Calculated properties

crystal  symmetry  case  theory  computed bandgap [eV]
Al2Cl2SSe  Pm, no. 6  under uniaxial strain of +1.2% in the [010] direction  GW (G₀W₀@HSE06)  5.95
PtS7Sn3Te  R3m, no. 160  under uniaxial strain of +2% in the [0001] direction  vdW-DF-C09  0.50
Sr3V2Se7  I4/mmm  -  HSE06  0.00
ordered Sn0.5625Si0.4375  P3m1, no. 156  P = 6 GPa  SCAN  0.00